Task: estimate the r2SCAN+rVV10 result for As2O3 [Fdd2].
Answer: crystal density 3.74 g/cc, E_hull (compound itself excluded from the hull) 24 meV per atom and cohesive energy 4.21 eV atom⁻¹
When As2O3 (amorphous) is measured, the density is 3738 kg/m³ (298 K). When As2O3 (phase not stated) is measured, the cohesive energy is 4.16 eV per atom (heats of formation).

Q: What does r2SCAN meta-GGA give for lanthanum beryllium boride (LaBeB) [P-6m2]?
A: The crystal density is 5.32 g/cc, the E_hull (compound itself excluded from the hull) is 322 meV per atom, the cohesive energy is 4.63 eV atom⁻¹ and the density of states at the Fermi level is 0.74 per eV per atom.

Q: What does r2SCAN meta-GGA give for intermetallic LuPaRh2 [P21/m]?
A: The crystal density is 12.29 g/cc, the E_hull (compound itself excluded from the hull) is -20 meV per atom, the cohesive energy is 6.32 eV atom⁻¹ and the density of states at the Fermi level is 0.66 per eV per atom.

Q: What does DFT (PBE) give for intermetallic Th3Rh3Bi4 [I-43d]?
A: The crystal density is 12.13 g/cc, the E_hull (compound itself excluded from the hull) is 42 meV per atom, the cohesive energy is 5.34 eV atom⁻¹ and the density of states at the Fermi level is 1.02 per eV per atom.

Q: What does DFT (PBE) give for intermetallic LaAuIn2 [Cmcm]?
A: The crystal density is 9.30 g/cc, the E_hull (compound itself excluded from the hull) is 13 meV per atom, the cohesive energy is 3.57 eV atom⁻¹ and the density of states at the Fermi level is 0.48 per eV per atom.

Q: What does r2SCAN+rVV10 give for FrLaS2 [P63/mmc]?
A: The crystal density is 5.32 g/cc.

Task: estimate the DFT (PBE) result for La2CI2 [P-3m1].
Answer: crystal density 5.17 g/cc, E_hull (compound itself excluded from the hull) 209 meV per atom and cohesive energy 4.66 eV atom⁻¹

Task: estimate the r2SCAN+rVV10 result for AgI [Cmcm].
Answer: crystal density 7.10 g/cc, E_hull (compound itself excluded from the hull) 85 meV per atom and cohesive energy 2.50 eV atom⁻¹
As measured, AgI (B4, P63mc) has a density of 5.709 g/cm³. As measured, AgI (phase not stated) has a cohesive energy of 109 kcal/mol (four-coordinate structure).